Nb1 Se2 Te2 W1 [P-6m2] by PBE+D3(BJ) → density of states within about 0.2 eV of the Fermi level 0.799 states/eV per atom
N1 Nb1 Ta1 [Cm], uniaxially strained by -0.8% along [100] by r2SCAN → density of states within about 0.2 eV of the Fermi level 0.347 states/eV per atom, energy relative to the unstrained cell 1.018 meV/atom, uniaxial stress, positive in tension -2.809 GPa
half-Heusler DyPtBi, (001) biaxial strain, ε = +1% by r2SCAN (remark: doubtful: the cells may be in different spin or electronic states, so their differences needn't come from the stated change) → density of states within about 0.2 eV of the Fermi level 1.762 states/eV per atom, mean Fermi velocity 0.903 10⁵ m/s, spin polarisation near the Fermi level -87.91 %, largest spin moment on one atom 4.763 μB
rutile VO2 [P42/mnm], +1.2% biaxial strain in the (001) plane by rev-vdW-DF2 → density of states within about 0.2 eV of the Fermi level 0.548 states/eV per atom, spin polarisation near the Fermi level 87.80 %, largest spin moment on one atom 1.025 μB
Ga2 Pt3 Zn3 [Pmm2], at the lattice parameters of Pt3Zn3Sn2 by r2SCAN+rVV10 → density of states within about 0.2 eV of the Fermi level 0.346 states/eV per atom
C1 N1 Nb1 Ta1 [Cm] by LDA → density of states within about 0.2 eV of the Fermi level 0.525 states/eV per atom, mean Fermi velocity 3.349 10⁵ m/s
Mn3 Si2 V3 [Pm] by revPBE → density of states within about 0.2 eV of the Fermi level 0.836 states/eV per atom
Ag2Cu3NiSn2 [Pm], -3% biaxial strain in the (100) plane by PBE → density of states within about 0.2 eV of the Fermi level 0.354 states/eV per atom, mean in-plane stress, positive in tension -2.640 GPa
Cu1 Mg1 O2 [P-6m2], (0001) biaxial strain, ε = +1% by PBEsol+U → density of states within about 0.2 eV of the Fermi level 0.331 states/eV per atom, mean Fermi velocity 3.406 10⁵ m/s, energy relative to the unstrained cell 1.618 meV/atom, mean in-plane stress, positive in tension 2.421 GPa
B1 In2 Sb3 [Imm2], uniaxial ε_[001] = +2.4%, ε⊥ = 0 by r2SCAN → density of states within about 0.2 eV of the Fermi level 0.046 states/eV per atom, energy relative to the unstrained cell 4.463 meV/atom, uniaxial stress, positive in tension 2.119 GPa
SnHgTeSe, sheet, -0.75% uniaxial strain in its plane, at right angles to a shortest lattice vector by LDA (remark: doubtful: the k-mesh, or the interpolation on it, may be too coarse) → density of states within about 0.2 eV of the Fermi level 0.416 states/eV per atom
Mg2Co3Ni3C2 [P4mm] by r2SCAN → density of states within about 0.2 eV of the Fermi level 0.590 states/eV per atom